Simulation summary

Formula  Symmetry  System  Functional  Remark  Result
rutile GeO$_{2}$  P4$_{2}$/mnm  Ce-on-Ge substitution, Δμ$_{i}$ = 0 for all elements, relative to the elemental phases  r²SCAN with HSE06 band edges  not checked against measurements  formation energy with Fermi level in mid gap -2.09 eV; most stable charge with Fermi level in mid gap 0.00 e
single gas-phase pair of neutral Fe and Lu atoms  -  lowest state found, impact parameter b = 0, vs. E$_{cm}$  scalar-relativistic Hartree-Fock  not checked against measurements  distance of closest approach (at 10 eV) 1.642 Å; distance of closest approach (at 30 eV) 1.325 Å; distance of closest approach (at 100 eV) 1.047 Å; distance of closest approach (at 300 eV) 0.835 Å; distance of closest approach (at 1000 eV) 0.630 Å; distance of closest approach (at 3000 eV) 0.4562 Å
Cl atom transfer from adsorbed MoCl$_{4}$ to the Si-terminated (112) surface of tetragonal MoSi$_{2}$, leaving MoCl$_{3}$*  -  -  harmonic transition-state theory on RPBE//rev-vdW-DF2  the barrier may be too low, as DFT didn't follow the whole path; it probably has a faster way to split  log10 of the forward rate constant in s⁻¹ (200 °C) 13.0; log10 of the forward rate constant in s⁻¹ (300 °C) 13.1; log10 of the forward rate constant in s⁻¹ (400 °C) 13.1; log10 of the backward rate constant in s⁻¹ (300 °C, per site at unit coverages) -6.9; log10 of the reaction probability per collision from the gas (300 °C) 0.0
methylated amorphous SiO$_{2}$ with 2.8 × 10¹⁴ Si-CH$_{3}$/cm² and 1.4 × 10¹⁴ OH/cm² (SiOCH model)  -  reaction O-H* + SiMe2(NMe2)2 → O-SiMe2(NMe2)* + HNMe2 (SiMe2(NMe2)2 = bis(dimethylamino)dimethylsilane), cell footprint 1.45 nm²  ωB97M-V//r²SCAN+rVV10  not checked against measurements; one patch of a glass that a learned potential made; the slab may have a lower form  reaction energy (from the separated reactants to the adsorbed products) -1.60 eV; reaction energy (from the separated reactants to the separated products) -1.14 eV; desorption energy of the gaseous product 0.46 eV
amorphous In-Zn oxide (In:Zn = 5:1)  -  O atom (bonded to 4 In; 3.84 Å from the defect) at an O vacancy (charge +2; the missing O was bonded to 4 In; nearest metals In at 2.3 Å, In at 2.5 Å, In at 2.6 Å, In at 2.7 Å and Zn at 3.2 Å)  r²SCAN  such values missed their lab check; a learned potential made the glass  quadrupole coupling C_Q of ¹⁷O -3.16 MHz; field-gradient asymmetry η 0.25
an N vacancy near the interface of Al2O3 on Al0.25Ga0.75N(0001)  -  6.1 Å into the Al0.25Ga0.75N from interface 2, the N face, (000-1), of Al0.25Ga0.75N against Al2O3, at a site bonded to 1 Al + 3 Ga  HSE06  one site in one model; a metastable level; this method missed its lab check  transition level above valence band of Al0.25Ga0.75N (+3/+2) 0.60 eV; transition level below conduction band of Al0.25Ga0.75N (+3/+2) 3.11 eV; transition level above valence band of amorphous Al2O3 (+3/+2) 1.65 eV; transition level below conduction band of amorphous Al2O3 (+3/+2) 3.79 eV; transition level above valence band of Al0.25Ga0.75N (+2/+1) 0.54 eV; transition level below conduction band of Al0.25Ga0.75N (+2/+1) 3.18 eV
H-covered 4H-SiC(0001) with bilayer steps, apart from the reacting sites  -  reaction SiCl2(g) → SiCl2* (addition to dangling bonds; the Si atom bridges the two sites) at two neighbouring atoms of a step's edge (bare C and bare C), cell cross-section 2.62 nm² parallel to the surface  rev-vdW-DF2//r²SCAN+rVV10  not checked against measurements; one of the step's bonds has already formed; other bonds change too  adsorption energy before reaction (negative if bound) -2.32 eV
bare TiN(100)  -  tetraisopropoxohafnium adsorbed, 1.78 nm² cell, gas at 10 Pa  transition-state theory on optB88-vdW//r²SCAN+rVV10  not checked against measurements  log10 of the equilibrium fractional coverage by the intact molecule, ignoring reactions (250 °C) 0.0
HCl adsorbed on β-Si3N4(0001) with 6.0 F and 6.0 NH per nm²  -  coverage 0.67 per nm², intact  ωB97M-V//r²SCAN+rVV10  not checked against measurements  adsorption energy (negative if bound) -0.25 eV
CH$_{3}$CH$_{2}$CH$_{2}$CH$_{3}$(ads) on CoSi(100) with Co/Si termination  -  -  detailed balance with unit sticking on r²SCAN+rVV10//rev-vdW-DF2  the same calculation in rev-vdW-DF2 missed its lab check on binding energies; the slab's lower magnetic state isn't used  log10 of the desorption rate constant in s⁻¹ (200 °C) 9.3; log10 of the desorption rate constant in s⁻¹ (300 °C) 10.4; log10 of the desorption rate constant in s⁻¹ (400 °C) 11.1
zinc-blende GaAs  F$\bar{4}$3m  O-on-As substitution next to a Ga vacancy defect, charge 0, spin 1, about Cs symmetry, nucleus: As with 3 Ga at 2.44 to 2.46 Å, with the most spin, mean of 2 alike  r²SCAN on HSE06 geometries  the isotropic part lacks core polarization; in a test radical the isotropic part was over 25% off the all-electron value  isotropic ⁷⁵As hyperfine coupling a 189 MHz; axial ⁷⁵As hyperfine coupling b (A∥ = a + 2b) 59.5 MHz
B19 WIr  Pmma  r2SCAN structure, axes b < a < c  LAK  -  product ρλ of resistivity and mean free path (constant mean free path, along a) 7.14 ×10⁻¹⁶ Ω m²; product ρλ of resistivity and mean free path (constant mean free path, along b) 7.23 ×10⁻¹⁶ Ω m²; product ρλ of resistivity and mean free path (constant mean free path, along c) 9.71 ×10⁻¹⁶ Ω m²; product ρλ of resistivity and mean free path (constant mean free path, from the conductivity's mean over directions) 7.87 ×10⁻¹⁶ Ω m²
gas-phase dissociative electron attachment e⁻ + SiMe3(NMe2) → SiMe3 + NMe2⁻  -  -  CCSD(T)//ωB97X-D3(BJ)  not checked against measurements  thermochemical threshold energy at 0 K 3.61 eV
gaseous CF3OCF=CF2  -  name: perfluoro(methyl vinyl ether)  B2GP-PLYP-D3(BJ)//ωB97X-D3(BJ)  -  vertical ionization energy 10.56 eV; adiabatic ionization energy 9.49 eV; adiabatic electron affinity 0.29 eV
C$_{2}$H$_{4}$ overlayer on Rh(211)  -  1.07 nm² of surface per periodic cell  optB88-vdW//rev-vdW-DF2  -  mean adsorption energy per adsorbate (negative if bound) (6.6 per nm²) -1.04 eV
PtSi  Pnma  vacancy-mediated Pt self-diffusion jump, migration path of 2.9 Å, initial-to-final site vector (0.01, -0.5, -0.38) in crystal coordinates  PBEsol + a wind-force scattering model  the same calculation in r2SCAN missed its lab check; the crystal distorts easily, so it may depend on the cell; its sign is often wrong in transition metals  electron-wind coefficient K, the wind's effective charge times the resistivity (negative if pushed along the electron flow) (current along the jump) -282 μΩ cm; electron-wind coefficient K, the wind's effective charge times the resistivity (negative if pushed along the electron flow) (current along b) -454 μΩ cm; electron-wind coefficient K, the wind's effective charge times the resistivity (negative if pushed along the electron flow) (current along c) -172 μΩ cm